Computed values

We ran GGA-PBEsol on TlOsOCl4 [C2/m] (remark: doubtful: it includes the strain energy of another functional's geometry) and found that its E_f is -0.80 eV per atom.
We ran GGA-PBEsol on Pt3ZrMg2 [P4/mmm] and found that its lowest q = 0 optical phonon frequency ν_opt (minus sign if imaginary) is 73.01 cm⁻¹, its ρab (phonon-limited, 300 K) is 15.89 μΩ-cm, its phonon-limited resistivity along the c axis at room temperature is 13.88 μΩ-cm, its dimensionless electron–phonon coupling λel-ph is 0.468 and its electron mean free path at room temperature is 12.04 nm.
When InAuPt [Imma] is calculated with HSE, the E_f is -0.41 eV per atom.
When Cu2CdSnS2Se2 [C2] (+1.5% biaxial strain in the (001) plane) is calculated with r²SCAN (remark: without LO-TO splitting), the highest optical phonon frequency at Γ is 314 cm⁻¹.